Simulation summary

In2Fe5Ti6 [#139]; r²SCAN; G-modulus 46 GPa; modulus of elasticity in tension 120 GPa